Computed values

## amorphous oxide of Ga and Zn in the atomic ratio 5:1, O atom (bonded to 3 Ga; 3.43 Å from the defect) at interstitial H (charge -1; as a hydroxyl; nearest metals Ga at 2.5 Å, Ga at 2.8 Å, Ga at 2.8 Å, Ga at 2.8 Å and Zn at 3.2 Å)
DFT-r2SCAN results
remark: such values missed their lab check; a learned potential made the glass; metals trap two of the electrons
¹⁷O C_Q: 3.91 MHz
quadrupole asymmetry parameter η: 0.32